DFT results

With PBEsol, we obtain for the (010) surface plane of orthorhombic Fe₁₁Si (space group #65) (thickness t = 17.7 Å) an average nearest-neighbor distance of 2.391 Å, a distance between the top and bottom atomic planes of the slab of 15.76 Å and a shortest interatomic distance of 2.337 Å.
Calculations on the (110) surface plane of cubic RuCuAl₂ (space group #225) (thickness t = 4.2 Å) with r2SCAN yield an average nearest-neighbor distance of 2.553 Å, a distance between the top and bottom atomic planes of the slab of 2.396 Å and a shortest interatomic distance of 2.539 Å.
Calculations on the (010) surface of TiNbMoCo (space group Imm2) (6.4 Å film) with r2SCAN yield an average nearest-neighbor distance of 2.592 Å, a distance between the top and bottom atomic planes of the slab of 4.245 Å and a shortest interatomic distance of 2.409 Å.
With r2SCAN+D3(BJ), we obtain for a sheet of orthorhombic TaTe₅ (space group #63) (thickness 1 layer) an average nearest-neighbor distance of 2.834 Å, a height difference Δz between the highest and lowest atoms of 4.803 Å, a lattice parameter along the a axis of 3.794 Å and a lattice parameter b of 14.00 Å.
Calculations on the (101̄0) surface plane of hexagonal TiRhP (space group #189) (thickness t = 16.2 Å) with PBEsol yield an average nearest-neighbor distance of 2.405 Å, a distance between the top and bottom atomic planes of the slab of 14.85 Å and a shortest interatomic distance of 2.320 Å.
Calculations on the (001) surface of EuIrSn2 (space group Cmcm) (3.7 Å film) with PBEsol yield an average nearest-neighbor distance of 2.739 Å, a distance between the top and bottom atomic planes of the slab of 3.039 Å and a shortest interatomic distance of 2.689 Å.
With r2SCAN, we obtain for the (100) surface plane of orthorhombic Y₂Ge₅ (space group #59) (thickness t = 3.9 Å) an average nearest-neighbor distance of 2.627 Å, a distance between the top and bottom atomic planes of the slab of 3.770 Å and a shortest interatomic distance of 2.476 Å.
Calculations on a (110) film of Ca₂PdAu (around 10 angstroms thick, outermost calcium swapped out for barium) with PBEsol yield an average nearest-neighbor distance of 2.998 Å, a height difference Δz between the highest and lowest atoms of 8.484 Å and a first-neighbor distance from a substitutional site to the film's host atoms of 3.158 Å.